DFT results

formula  symmetry  system  method  remark  result
Cs2Po5  C2/m  (001) surface, 5.3 Å film  r2SCAN  -  specific surface energy 0.17 J/m2
Nb2CP  P63/mmc  -  PBEsol  -  E_f -0.90 eV atom⁻¹
CaYZn10 intermetallic  Pmmm  lithium atom occupying a zinc lattice site (Li_Zn) (site 2 of 5), 1 in 20  MS-B86bl  doubtful: it includes the strain energy of another functional's geometry  substitution energy 0.06 eV
IrCo2Ga  F-43m  -  HSE12s  -  total magnetic moment per atom 0.98 Bohr magnetons per atom
TiIr2Al8 intermetallic  Immm  ruthenium atom occupying an iridium lattice site (Ru_Ir), 1 in 6  PBEsol  -  substitution energy 0.81 eV
RhPd5 intermetallic  P4/mmm  -  PET-MAD-S 1.6 (machine-learned potential)  -  E_f 0.02 eV atom⁻¹
CaAuPb2  P4/nmm  -  r²SCAN+SOC  -  density of states within about 0.4 eV of the Fermi energy 0.448 states/eV per atom
CoSn4 intermetallic  Ccce  (110) surface, 5.4 Å film  PBEsol  -  specific surface energy 0.55 J/m2
SrCu3O4  P4/mmm  neutral Sr vacancy, 32-atom cell  HSE06  -  density of states within about 0.4 eV of the Fermi energy 0.117 states/eV per atom; near-EF spin polarization 99.90 %; net μ_spin per cell 10 μB; maximum local spin moment 0.757 μB
titanium vanadium aluminum carbide (Ti4VAl2C3)  R3m  nitrogen atom occupying a carbon lattice site (N_C) (site 2 of 3), 1 in 12  HSE06  -  density of states within about 0.4 eV of the Fermi energy 0.280 states/eV per atom
yttrium gallium antimonide (YGa2Sb)  P4/mmm  neutral yttrium vacancy (V_Y), 32-atom cell  HSE06  -  density of states within about 0.4 eV of the Fermi energy 0.396 states/eV per atom
TaRh4 intermetallic  I4/mmm  -  r2SCAN  -  density of states within about 0.4 eV of the Fermi energy 1.051 states/eV per atom; Hill-averaged shear modulus GH 124.2 GPa; E_VRH 321.7 GPa; C11 456.0 GPa; C12 130.4 GPa; C13 191.4 GPa
lanthanum yttrium nickel oxide (LaYNi2O5)  Pm  -  PET-MAD-S 1.6 (machine-learned potential)  -  Hill-averaged shear modulus GH 55.58 GPa; E_VRH 147.5 GPa; ω_max(Γ) of the simulation cell 611.5 1/cm; excess enthalpy over a mechanical mixture of P42/m La2Ni2O5 and P42/m Y2Ni2O5 13.16 meV/atom; Poisson's ratio νH in the Hill approximation 0.327; longitudinal sound velocity vl (polycrystalline) 5.818 km s⁻¹
Zr4NbN4  I4/m  (100) surface, 14.1 Å film  r²SCAN+D3(BJ)+SOC  -  electron work function 2.48 eV
ZrPd2Cu intermetallic  I4/mmm  (100) surface, 3.9 Å film  r2SCAN  -  electron work function 4.20 eV
francium lithium arsenide (FrLi2As)  Pmmn  (010) surface, 7.0 Å film  BLYP  -  VBM depth below vacuum 2.41 eV